r2SCAN ΔSCF on r2SCAN+rVV10 geometries gives a surface Hf atom (bonded to 7 O and H; 2.0 Å below the adsorbate-free surface's top heavy atom) beside intact adsorbed SiH3(NMe2) on hydroxylated (-111) surface of monoclinic HfO2 with 2.3 terminal and 2.3 bridging OH groups per nm² (θ = 0.76 nm⁻²) (remark: its lab check passed, but had no case like this; less sure for a transition metal in a compound) a ΔE_B(Hf 4f7/2) relative to the substrate line of 0.12 eV, a Hf 4f7/2 initial-state shift vs. the substrate line of 0.12 eV and a ΔBE_final(Hf 4f7/2) vs. substrate peak of 0.00 eV.
rev-vdW-DF2 predicts that subsurface interstitial O under the Si-terminated MnP-type RhSi(011) surface (axes b < a < c, O adlayer of 5.1 atoms/nm² (4 per cell), minimum-energy site ≤ 2.15 Å deep for the most weakly bound atom, with the rest left on the surface) has a maximum host-atom displacement induced by all O atoms in the cell of 1.16 Å and a total strain energy of the substrate in the simulation cell, arising from all its O atoms of 3.91 eV.
r2SCAN+rVV10 predicts that the band of the umbrella of CH3 bonded to Si (3 modes per cell) at the reacting site after the step O-H* + SiMe3(NMe2) → O-SiMe3* + HNMe2 on hydroxylated hexagonal La2O3(0001) at a coverage of 10.0 OH per nm² (1.2 nm² surface cell) (remark: such values missed their lab check in r2SCAN+rVV10; one of several forms of this termination; the product may have lower forms) has a mean harmonic wavenumber weighted by IR intensity of 1256 1/cm and a harmonic frequency of the deuterated isotopologue (D replacing H) of 999 1/cm.
HSE06 hybrid DFT gives a near-interface oxygen vacancy in the a-Al2O3/ZnO(11-20) stack (1.7 Å deep in the a-Al2O3 layer measured from interface 1, bonded to 3 Al) (remark: one site in one model) a M_tot (spin) for charge state 0 of 0.00 μ_B and a shortest distance between Al atoms on opposite sides of the vacancy, charge state 0 of 2.88 Å.